| compound | case | functional | remark | result |
|---|---|---|---|---|
| amorphous SiO2 with 4.1 OH per nm² | surface Si atom (bonded to 3 O, and to S of the adsorbate; 1.7 Å below the adsorbate-free surface's top heavy atom) beside the adsorbed product of the step OH* + EtSH → SEt* + H2O, coverage 0.69 per nm² | HSE06 ΔSCF on r²SCAN+rVV10 geometries | its lab check passed, but had no case like this; one small patch, and a learned potential made the glass; the surface is metastable, as it has a lower form; the product may have lower forms | Si 2p3/2 XPS peak position on a binding-energy scale zeroed at the adsorbate-free surface's vacuum level and calibrated with one measured line 108.43 eV; ΔBE(Si 2p3/2) vs. the substrate peak -0.48 eV |
| amorphous In-Ga-Zn oxide (In:Ga:Zn = 2:1:2) | O atom (bonded to 2 Ga and 1 Zn at 1.81 to 1.93 Å), defect-free, quenched sample 3 | LAK on r²SCAN geometries | such values missed their lab check; a learned potential made the glass | C_Q(¹⁷O) 4.08 MHz |
| unimolecular decomposition ReF3⁻ → F + ReF2⁻ in vacuum | - | ωB97M-V//ωB97X-D3(BJ) | not checked against measurements | dissociation energy at 0 K 4.62 eV |
| boron-doped wurtzite Al0.67Sc0.33N (16.7% of cation sites) | single-domain, fully relaxed Al24Sc16B8N48 supercell, one special quasi-random structure | r²SCAN | the same calculation in r2SCAN+rVV10 missed its lab check | piezoelectric charge coefficient (d33) 19.4 pm/V; piezoelectric charge coefficient (d31) -6.7 pm/V; piezoelectric charge coefficient (d15) -1.6 pm/V; d33,f of a substrate-clamped film along the c axis 11.47 pm/V |